Simulation summary

According to ωB97X-D3(BJ), gaseous PO2(OH)⁺ (doublet, cation of: hydroxodioxophosphorus) has a maximum Hirshfeld spin population on a single terminal O atom bonded to the central P of 0.83 and a Hirshfeld spin on the coordinated OH group of 0.02.